Calculated properties

Si: the Si(001) surface with 3 Ge added, structure 44a901 | PBEsol | E − E$_{initial}$ -0.27 eV